{"compound": "gas-phase dissociation Htfac → CF3C(OH)CHCO + CH3", "system": "parent molecule: trifluoroacetylacetone (enol)", "method": "PBE0-D3(BJ)//ωB97X-D3(BJ)", "remark": "not checked against measurements", "0 K bond dissociation energy [eV]": 3.82}
{"compound": "gas-phase dissociation SiH3(SiMe3) → SiH2(SiMe3) + H", "method": "CCSD(T)//ωB97X-D3(BJ)", "remark": "not checked against measurements", "0 K bond dissociation energy [eV]": 3.74}
{"compound": "gas-phase dissociation GaBr3(OMe2) → GaBr3 + Me2O", "method": "B2GP-PLYP-D3(BJ)//ωB97X-D3(BJ)", "remark": "not checked against measurements", "0 K bond dissociation energy [eV]": 1.04}
{"compound": "removal of one chlorine atom from an isolated ReO₃Cl molecule to leave ReO₃", "method": "PBE0-D3(BJ)//ωB97X-D3(BJ)", "remark": "not checked against measurements", "0 K bond dissociation energy [eV]": 4.22}
{"compound": "removal of one fluorine atom from an isolated HfF₂(OH)₂ molecule to leave HfF(OH)₂", "method": "r²SCAN-D4//ωB97X-D3(BJ)", "remark": "not checked against measurements", "0 K bond dissociation energy [eV]": 6.90}
{"compound": "gas-phase fragmentation of Rh(SiH₃) into atomic rhodium and SiH₃", "method": "CCSD(T)//ωB97X-D3(BJ)", "remark": "not checked against measurements; a ground state's spin is unsure; an atom's spin-orbit lowering may be too small", "0 K bond dissociation energy [eV]": 2.85}
{"compound": "gas-phase dissociation GeF(dmamp) → Ge(dmamp) + F", "system": "dmamp: 1-dimethylamino-2-methyl-2-propoxo", "method": "PBE0-D3(BJ)//ωB97X-D3(BJ)", "remark": "not checked against measurements", "0 K bond dissociation energy [eV]": 5.54}
{"compound": "the gas-phase dissociation LaH3 → LaH2 + H", "method": "CCSD(T)//ωB97X-D3(BJ)", "remark": "not checked against measurements", "0 K bond dissociation energy [eV]": 2.90}
{"compound": "gas-phase GeF₄(PH₃) fragmentation yielding GeF₄ and PH₃", "method": "B2GP-PLYP-D3(BJ)//ωB97X-D3(BJ)", "remark": "not checked against measurements", "0 K bond dissociation energy [eV]": 0.10}
{"compound": "the gas-phase dissociation InMePh → InMe + Ph", "method": "PBE0-D3(BJ)//ωB97X-D3(BJ)", "remark": "not checked against measurements", "0 K bond dissociation energy [eV]": 1.53}
{"compound": "gas-phase dissociation Ru(EtCp)Me → Ru(EtCp) + CH3", "method": "ωB97M-V//ωB97X-D3(BJ)", "remark": "not checked against measurements", "0 K bond dissociation energy [eV]": 2.97}
{"compound": "the gas-phase dissociation FeOF2 → FeOF + F", "method": "r²SCAN-D4//ωB97X-D3(BJ)", "remark": "not checked against measurements; the double hybrid and the other functionals disagree; a ground state's spin is unsure", "0 K bond dissociation energy [eV]": 4.05}